Calculated properties

Formula  Space group  Functional  Crystal density [g/cm^3]  Signed distance to the hull of all other phases (positive above) [meV/atom]  Cohesive energy [eV/atom]
Na2CrF4  P21/c  r2SCAN+rVV10  3.33  91  4.25